{"compound": "AgBaS₂TeY", "space_group": "Cmcm", "method": "r²SCAN+D3(BJ)-ATM", "remark": "doubtful", "⟨ε∞⟩": 6.077, "static refractive index n(0) averaged over directions": 2.465}
{"compound": "Ca4N2Se", "space_group": "Cmcm", "method": "DFT (PBEsol)", "remark": "doubtful", "⟨ε∞⟩": 6.843, "mean phonon thermal conductivity κph at a temperature of 300 K [W/(m K)]": 2.706, "average κL at room temperature (isotopically pure) [W/(m K)]": 2.730, "static refractive index n(0) averaged over directions": 2.616}
{"compound": "BaSr3Mg2As4", "space_group": "Cm", "method": "r²SCAN+D3(BJ)", "⟨ε∞⟩": 7.611, "static refractive index n(0) averaged over directions": 2.759}
{"compound": "AsCaMg₂P", "space_group": "Cm", "method": "r2SCAN meta-GGA", "⟨ε∞⟩": 7.332, "static refractive index n(0) averaged over directions": 2.708}
{"compound": "HfNb₂O₇ (hafnium niobium oxide)", "space_group": "Pa3̄", "system": "at 6 GPa", "method": "DFT (PBEsol)", "⟨ε∞⟩": 4.048, "static refractive index n(0) averaged over directions": 2.012, "optical birefringence (extraordinary minus ordinary)": 0.000}
{"compound": "In3AlP3As", "space_group": "R3m", "system": "on the lattice of In3AlP3Sb", "method": "DFT (PBEsol)", "remark": "doubtful", "⟨ε∞⟩": 11.89, "static refractive index n(0) averaged over directions": 3.448}
{"compound": "Ag₂BaS₃SeSi", "space_group": "Cm", "method": "DFT (PBEsol)", "remark": "doubtful", "⟨ε∞⟩": 7.037, "static refractive index n(0) averaged over directions": 2.653}
{"compound": "KRb₂VO₄ (potassium rubidium vanadium oxide)", "space_group": "I4̄2m", "system": "at 2.5 GPa", "method": "BLYP", "⟨ε∞⟩": 2.813, "static refractive index n(0) averaged over directions": 1.677, "optical birefringence (extraordinary minus ordinary)": -0.017}
{"compound": "AlNOZn", "space_group": "Pmc2₁", "method": "AM05", "⟨ε∞⟩": 4.489, "static refractive index n(0) averaged over directions": 2.119}
{"compound": "In3AlP4", "space_group": "R3m", "system": "+0.75% shear strain between [11-20] and [0001]", "method": "DFT (PBEsol)", "remark": "doubtful", "⟨ε∞⟩": 10.33, "static refractive index n(0) averaged over directions": 3.215}
{"compound": "Cs3RbCu2P2", "space_group": "Pm", "system": "-3.6% biaxial strain in the (100) plane", "method": "r2SCAN meta-GGA", "remark": "doubtful", "⟨ε∞⟩": 6.187, "static refractive index n(0) averaged over directions": 2.487}
{"compound": "BaCaO₄ (barium calcium oxide)", "space_group": "C2/m", "method": "r²SCAN+D3(BJ)", "⟨ε∞⟩": 3.364, "static refractive index n(0) averaged over directions": 1.834}
{"compound": "K₂HfBr₆ (potassium hexabromohafnate)", "space_group": "C2/m", "system": "on the lattice of Tl2HfBr6", "method": "r2SCAN meta-GGA", "⟨ε∞⟩": 3.165, "static refractive index n(0) averaged over directions": 1.779}
{"compound": "AgBeNaSe₄Si", "space_group": "I4̄", "method": "r2SCAN meta-GGA", "⟨ε∞⟩": 5.894, "static refractive index n(0) averaged over directions": 2.428, "optical birefringence (extraordinary minus ordinary)": -0.126}
{"compound": "Sr3PBr3", "space_group": "Pm-3m", "method": "PBEsol+D3(BJ)-ATM", "remark": "doubtful", "⟨ε∞⟩": 5.013, "static refractive index n(0) averaged over directions": 2.239}
{"compound": "AgAlTe₂ (silver aluminum telluride)", "space_group": "P4̄m2", "method": "DFT (PBEsol)", "remark": "doubtful", "⟨ε∞⟩": 9.627, "static refractive index n(0) averaged over directions": 3.103}
{"compound": "SrIn₂O₄ (strontium indate)", "space_group": "Pnma", "method": "r²SCAN+D3(BJ)", "⟨ε∞⟩": 4.183, "static refractive index n(0) averaged over directions": 2.045}
{"compound": "B1 zinc oxide", "expt.": "ZnO (P63mc): refractive index = 1.99 (powder, at 589 nm, average index); ZnO (hexagonal, P63mc): size of the birefringence = 0.016 (at 589 nm); ZnO (wurtzite, P63mc): electronic permittivity = 3.75", "method": "PBEsol+D4", "⟨ε∞⟩": 5.396, "static refractive index n(0) averaged over directions": 2.323, "optical birefringence (extraordinary minus ordinary)": 0.000}
{"compound": "K₂Na₂S₃SeZr", "space_group": "Cm", "method": "r2SCAN meta-GGA", "remark": "doubtful: the cells may differ in a second way, such as a distortion that only some of them made, so their differences needn't come from the stated change", "⟨ε∞⟩": 2.866}
{"compound": "BaO₁₈Si₈Sr", "space_group": "P312", "method": "r2SCAN meta-GGA", "⟨ε∞⟩": 2.718, "static refractive index n(0) averaged over directions": 1.649, "optical birefringence (extraordinary minus ordinary)": -0.020}
{"compound": "MgTiRhIn", "space_group": "F-43m", "method": "DFT (PBEsol)", "remark": "doubtful", "⟨ε∞⟩": 24.96, "static refractive index n(0) averaged over directions": 4.996}
{"compound": "RaPdO₃ (radium palladium oxide)", "space_group": "P6₃mc", "method": "r²SCAN+D3(BJ)", "⟨ε∞⟩": 5.279, "static refractive index n(0) averaged over directions": 2.298}
{"compound": "Cd₂InLiS₂Se₂", "space_group": "Fmm2", "method": "r²SCAN+D3(BJ)", "⟨ε∞⟩": 5.422, "static refractive index n(0) averaged over directions": 2.329}
{"compound": "Ba4RhAsBrCl", "space_group": "P2/m", "method": "EV93", "remark": "doubtful", "⟨ε∞⟩": 6.475, "static refractive index n(0) averaged over directions": 2.545}
{"compound": "YSc₃O₆ (yttrium scandium oxide)", "space_group": "R3̄", "method": "r²SCAN+D3(BJ)-ATM", "⟨ε∞⟩": 4.040, "static refractive index n(0) averaged over directions": 2.010, "optical birefringence (extraordinary minus ordinary)": -0.123}
{"compound": "Ca₃PbS₄ (calcium lead sulfide)", "space_group": "P4/mmm", "system": "at 6 GPa", "method": "r2SCAN meta-GGA", "remark": "doubtful: two programs disagree under PBEsol", "⟨ε∞⟩": 7.212, "static refractive index n(0) averaged over directions": 2.685}
{"compound": "KTlO₂ (potassium thallium oxide)", "space_group": "P6₃/mmc", "system": "on the lattice of KInO2", "method": "DFT (PBEsol)", "remark": "doubtful", "⟨ε∞⟩": 4.752, "static refractive index n(0) averaged over directions": 2.180}
{"compound": "Ag₂Hg₂P₂S₅Se₃", "space_group": "P1", "method": "r2SCAN meta-GGA", "⟨ε∞⟩": 7.240, "static refractive index n(0) averaged over directions": 2.691}
{"compound": "rhombohedral LaGaO3", "space_group": "R-3c", "system": "+3.6% uniaxial strain along [1-100]", "method": "HLE16", "⟨ε∞⟩": 5.612, "static refractive index n(0) averaged over directions": 2.369}
{"compound": "Ge₅N₈Zr", "space_group": "R3̄m", "method": "DFT (PBEsol)", "remark": "doubtful", "⟨ε∞⟩": 8.248, "mean phonon thermal conductivity κph at a temperature of 300 K [W/(m K)]": 7.442, "300 K lattice thermal conductivity (LTC) transverse to the c axis [W/(m K)]": 6.893, "lattice thermal conductivity in the c direction at room temperature [W/(m K)]": 8.541, "average κL at room temperature (isotopically pure) [W/(m K)]": 7.591, "static refractive index n(0) averaged over directions": 2.872}
{"compound": "MgCd3S2TeSe", "space_group": "Cm", "method": "r2SCAN meta-GGA", "⟨ε∞⟩": 5.664, "static refractive index n(0) averaged over directions": 2.380}
{"compound": "β-GeO₈P₂Sr", "system": "+1% uniaxial strain along [010], other dimensions held", "method": "r²SCAN+D3(BJ)-ATM", "⟨ε∞⟩": 2.803, "static refractive index n(0) averaged over directions": 1.674}